Computed values

According to HSE, IrN2 (space group P21/c) (-2.25% biaxial strain in the (100) plane, other dimensions held) has a calculated smallest direct gap of 1.852 eV and an avg. in-plane stress (+ = tension) of -27.15 GPa. According to HSE06+D3(BJ), C18H12N6NiS4 (space group P-1) (under an applied pressure of 1 GPa) has a calculated smallest direct gap of 2.138 eV. At the DD-r2SCANH level, Y4Hf3Zr3O18 (space group Cm) (under an applied pressure of 7.5 GPa) shows a calculated smallest direct gap of 5.319 eV. According to TASK, Al5P2As2Sb (space group C2) (constrained to the Ga5P2As2Sb lattice) has a calculated smallest direct gap of 2.391 eV. At the HSE06@PBE level, In3Ga2AlP6 (space group Pm) ([010]–[100] shear strain: +2.25%) shows a calculated smallest direct gap of 1.860 eV. At the HSE03 level, SrMg5P4 (space group P-3m1) ([11-20]–[0001] shear strain: +2.25%) shows a calculated smallest direct gap of 2.461 eV. At the M08-SO level, C2H6Cd (space group P21/c) shows a calculated smallest direct gap of 6.887 eV. According to LC-ωPBE, Sn3PtS7Te (space group R3m) (+3% [0001] uniaxial strain, lateral dimensions fixed) has a calculated smallest direct gap of 5.641 eV. According to DFT-LDA, SrGa2P2 (space group P63/mmc) (constrained to the SrAl2P2 lattice) (remark: doubtful: the gap is so narrow that the bands may be crossed or inverted) has a calculated smallest direct gap of 0.294 eV. At the DFT-LDA level, C5FeO5 (space group C2/c) shows a calculated smallest direct gap of 3.599 eV. According to r²SCAN, In3ScO6 (space group R-3) has a calculated smallest direct gap of 2.706 eV. According to HSE, KMg4PAs2 (space group P4/mmm) (at 4 GPa) has a calculated smallest direct gap of 1.558 eV and a hole eff. mass (directional harmonic avg.) of 0.532 m_0. According to GGA-PBEsol, Ca2AsI (space group P3m1) (+2.25% shear strain between [0001] and [1-100]) has a calculated smallest direct gap of 2.055 eV. At the r2SCAN+D3(BJ) level, C3H6O (space group P21/c) (under an applied pressure of 3 GPa) shows a calculated smallest direct gap of 3.899 eV. According to HSE06+D3(BJ), C14H10In2Cl4O4 (space group P-1) (constrained to the C14H10Al2Cl4O4 lattice) has a calculated smallest direct gap of 4.340 eV. According to GW (G₀W₀@r2SCAN), In4Al2P3Sb2As (space group R3) has a calculated smallest direct gap of 0.542 eV. According to GGA-PBEsol, PbMg2ZnSe4 (space group Pm) (constrained to the PbCd2ZnSe4 lattice) has a calculated smallest direct gap of 1.763 eV. At the HSE06@PBE level, Ga8Se5S3 (space group P3m1) (+1% biaxial strain in the (0001) plane) shows a calculated smallest direct gap of 1.727 eV. At the r2SCAN0 level, GeSiO4 (space group Fdd2) (uniaxial strain ∥ [001]: +3%) shows a calculated smallest direct gap of 7.468 eV. At the HSE level, yttrium sulfide (Y2S3) (space group P21/m) shows a calculated smallest direct gap of 2.459 eV. Experiment gives Y2S3 (monoclinic, P21/m) a band gap of 2.58 eV. At the mBJ level, Sr4Zr3SnO12 (space group P4/mmm) (at 2 GPa) shows a calculated smallest direct gap of 4.760 eV. According to B3PW91, HgGaCl4 (space group P-1) (at 1 GPa) has a calculated smallest direct gap of 4.368 eV. According to r2SCANh, antimony trioxide (Sb2O3) (space group P21/m) (under an applied pressure of 8 GPa) has a calculated smallest direct gap of 3.089 eV. When Sb2O3 (orthorhombic, Pccn) at ambient pressure is measured, the optical gap is 3.3 eV. At the HSE level, Rb2Ge3Te5 (space group C2/m) shows a calculated smallest direct gap of 0.408 eV.